{"compound": "aniline adsorbed on amorphous SiO2 with 2.1 OSiMe3 and 2.1 OH per nm²", "system": "not dissociated, surface concentration 0.69E14 cm-2", "method": "r²SCAN+rVV10", "remark": "distant slab atoms move, so it may depend on the cell's size; one small patch, and a learned potential made the glass; the surface is metastable, as it has a lower form", "E_def,surf [eV]": 0.27, "E(adsorbate in adsorbed geometry) − E(relaxed free adsorbate) [eV]": 0.04, "interaction energy (E_int) of the distorted fragments, adsorbate and surface [eV]": -1.13, "change in nonlocal dispersion energy on adsorption [eV]": -0.43}